DFT results

r2SCAN meta-GGA predicts that Y$_6$Sb$_5$Se (C2/m) has a shear modulus of elasticity of 42 GPa and a modulus of elasticity in tension of 105 GPa.
HSE06+D3 gives Sc$_4$C$_3$ (I-43d) a theoretical smallest direct band-gap energy E$_g$,dir of 0.87 eV, a ρ$_{calc}$ of 4.04 g/cm3 and a signed distance to the hull of all other phases (positive above) of -82 meV/atom.
G0W0 from r2SCAN gives KSbCl$_4$ (P2/c) a theoretical G0W0 band gap of 5.27 eV.
r2SCAN+rVV10 predicts that In2TeS4 (Pnna) has a ρ$_{calc}$ of 3.69 g/cm3, a signed distance to the hull of all other phases (positive above) of 172 meV/atom and a crystal binding energy relative to isolated atoms of 3.25 eV per atom.
r2SCAN+U gives Sr$_{16}$Cu$_7$CrO$_{28}$ (P1) a B$_0$ of 102 GPa.
r2SCAN meta-GGA gives the (001) surface plane of BiAsO$_4$ (I4$_1$/a) a surface energy σ of 0.6 J/m².
HSE06+D3 predicts that Mg$_2$TeCl$_2$ (R-3m) has a formation energy of -1.6 eV per atom.
r2SCAN meta-GGA gives Ba$_{15}$ZnO$_4$F$_{24}$ (Cm) a magnetic moment of 0.0 Bohr magnetons per atom.
r2SCAN meta-GGA gives SmTiGe (P4/nmm) a B$_0$ of 84 GPa.
r2SCAN meta-GGA gives BaSr4Au2O8 (I4/mmm) a magnetic moment of 0.0 Bohr magnetons per atom.
r2SCAN meta-GGA gives Ti$_2$Pd$_5$Pt$_5$ (C2/m) a ρ$_{calc}$ of 14.81 g/cm3, a signed distance to the hull of all other phases (positive above) of 6 meV/atom, a crystal binding energy relative to isolated atoms of 5.46 eV per atom and an electronic density of states at the Fermi level N(E$_F$) of 0.73 per eV per atom.
r2SCAN+U+rVV10 gives Ruddlesden-Popper K$_3$Mn$_2$F$_7$ a formation energy of -3.0 eV per atom.
r2SCAN meta-GGA predicts that Fe7Ni2 (P-3m1) has a maximum atomic magnetic moment μ$_{max}$ of 3.02 μB, a J$_s$ of 2.38 T, an unsigned degree of spin polarisation at E$_F$ of 52 % and an energy of the lowest non-ferromagnetic order relative to the ferromagnetic state of 119 meV per magnetic atom.
r2SCAN+rVV10 gives TeSe$_3$O (P1) a cell volume per atom of 26 Å³ per atom.
r2SCAN meta-GGA gives an interstitial B atom in Ti$_5$TaC$_5$ (C2/m) a binding energy (BE) of one additional B atom of 0.96 eV, a relaxation volume Ω$_{rel}$ of an interstitial boron atom of 2.9 Å^3 and a change in the cell's net magnetic moment due to a single boron interstitial of 0.00 μB.
r2SCAN meta-GGA gives tialite (Al$_2$TiO$_5$) a formation energy of -3.3 eV per atom. As measured, it has a formation enthalpy of -2625.5 kJ/mol (298 K).